Computed values

FeRh3Al2 (space group P4/mmm), -3% uniaxial strain along [100] by DFT-r2SCAN -> lattice constant c 9.106 Å, density 8.835 g/cm³, mean distance to the nearest neighbour 2.563 Å, shortest distance from Fe to its first shell of neighbours 2.597 Å, longest distance from Fe to its first shell of neighbours 2.597 Å, mean transverse strain 0.938 %
Cs2ThBr5I (space group I4mm), -1.6% uniaxial strain along [100] by DFT-HSE06 -> lattice constant c 11.84 Å, density 4.320 g/cm³, mean distance to the nearest neighbour 3.126 Å, shortest distance from Cs to its first shell of neighbours 4.041 Å, longest distance from Cs to its first shell of neighbours 4.191 Å, mean transverse strain 0.486 %
Sr4SbTe2Cl (space group I4/mmm, no. 139), +2.4% biaxial strain in the (100) plane by DFT-r2SCAN -> lattice constant c 13.69 Å, density 4.175 g/cm³, mean distance to the nearest neighbour 3.270 Å, shortest distance from Sr to its first shell of neighbours 3.253 Å, longest distance from Sr to its first shell of neighbours 3.592 Å, strain normal to the (100) plane -0.677 %
Rb2InBiI6 (rubidium indium bismuth iodide) (space group R-3, no. 148), -3.6% biaxial strain in the (11-20) plane by DFT-PBEsol -> lattice constant c 20.16 Å, density 4.669 g/cm³, mean distance to the nearest neighbour 3.180 Å, shortest distance from Rb to its first shell of neighbours 3.637 Å, longest distance from Rb to its first shell of neighbours 4.012 Å, strain normal to the (11-20) plane 3.687 %